First-principles data

Formula  Space group  Case  Theory  Remark  Formation energy [eV]
monoclinic Ag6Al5  Cm, no. 8  neutral Ag vacancy (V_Ag) (site 1 of 6), 33-site supercell, μ_Al at the Al-rich limit  SevenNet-0 (machine-learned potential)  -  0.33
tetragonal Sr2PdCu4Sb3  P-4m2, no. 115  neutral Ar in an interstitial position (Ar_i), 30-atom supercell, referenced to the pure elements  SOGGA  doubtful: it includes the strain energy of another functional's geometry  3.54
MnNi6Zn  P-6m2  neutral Mn-on-Ni antisite (site 1 of 2), 24-atom cell, from the pure elements  PBEsol  -  0.37
tetragonal Sr2Ir2InSi  P4mm, no. 99  neutral Ir on the In site (Ir_In), 24-atom supercell, referenced to the pure elements  PET-OMAD-S (machine-learned potential)  -  1.42
monoclinic Ti5Co2  C2/c, no. 15  neutral Co on the Ti site (Co_Ti) (13-fold site), 28-site supercell, μ_Co at the Co-rich limit  BEEF-vdW  doubtful: it includes the strain energy of another functional's geometry  -0.04
orthorhombic YGeBi  Cmcm, no. 63  neutral Y vacancy (V_Y), 30-atom supercell, referenced to the pure elements  LDA  doubtful: it includes the strain energy of another functional's geometry  3.62
double perovskite MgLa2GeO6  -  neutral O vacancy (V_O), 30-atom supercell, referenced to the pure elements  WC  doubtful: it includes the strain energy of another functional's geometry  5.22
tetragonal LaRhNiSnAs  P4/nmm, no. 129  neutral As vacancy (V_As), 30-atom supercell, referenced to the pure elements  HSE06  doubtful: it includes the strain energy of another functional's geometry  4.14
trigonal In2GaAl3Sb6  P3m1, no. 156  neutral native Ga interstitial (Ga_i), 36-atom supercell, referenced to the pure elements  r²SCAN  doubtful  2.04
NaCaLuH6  P-6  neutral O interstitial, 54-atom cell, from the pure elements  MACE-MPA-0 (machine-learned potential)  -  -3.76
rhombohedral Ge6C  R3m, no. 160  neutral Ge vacancy (V_Ge) (site 2 of 12), 42-site supercell, μ_C at the C-rich limit  PBEsol  -  1.78
tetragonal Zr2PbO2  I4/mmm, no. 139  neutral Zr on the Pb site (Zr_Pb), 25-atom supercell, referenced to the pure elements  PBEsol  -  1.41
hexagonal Ni3Ge  P63/mmc, no. 194  neutral Ge on the Ni site (Ge_Ni), 24-site supercell, μ_Ni at the Ni-rich limit  MACE-MPA-0 (machine-learned potential)  -  1.46
La4RhPd  P4/mcc  neutral Pd vacancy, 24-atom cell, from the pure elements  HSE06  doubtful: it includes the strain energy of another functional's geometry  2.10
monoclinic In5Al3Sb8  Pm, no. 6  neutral Sb vacancy (V_Sb) (site 8 of 8), 32-atom supercell, referenced to the pure elements  r²SCAN  -  2.63
tetragonal Sc2CrPt9  P4/mmm, no. 123  neutral Pt vacancy (V_Pt) (site 1 of 4), 24-atom supercell, referenced to the pure elements  r2SCAN+rVV10  doubtful: it includes the strain energy of another functional's geometry  2.23
orthorhombic Y2SSe2  Cmcm, no. 63  neutral Y vacancy (V_Y) (6-fold site), 30-atom supercell, referenced to the pure elements  r2SCAN+D3(BJ)  doubtful: the cell, or its vacuum, may be too small for this result  7.81
trigonal Sc6Sn2O  P-3m1, no. 164  neutral H in an interstitial position (H_i), 27-atom supercell, referenced to the pure elements  SCAN  doubtful: it includes the strain energy of another functional's geometry  -0.73
SrRhAs  P63/mmc  neutral Sr interstitial, 24-atom cell, from the pure elements  PBEsol  -  2.39
monoclinic H2Ti6O13  C2/m, no. 12  neutral Ti vacancy (V_Ti) (site 2 of 3), 42-atom supercell, referenced to the pure elements  r²SCAN  -  15.76
cubic HfWCr4  F-43m, no. 216  neutral Cr vacancy (V_Cr), 24-atom supercell, referenced to the pure elements  LDA  -  2.62
Hf2SiAsTe2  -  neutral Hf on the Te site (Hf_Te) in a sheet, 54-atom supercell, referenced to the pure elements  HSE06  doubtful: it includes the strain energy of another functional's geometry  5.26
rhombohedral Sc4Cu2GaAl  R-3m, no. 166  neutral Al vacancy (V_Al), 32-atom supercell, referenced to the pure elements  PET-OMat-S (machine-learned potential)  -  1.77
tetragonal La2Co3PtAs4  P-4m2, no. 115  neutral Co vacancy (V_Co) (4-fold site), 30-atom supercell, referenced to the pure elements  r²SCAN  doubtful: it includes the strain energy of another functional's geometry  -0.15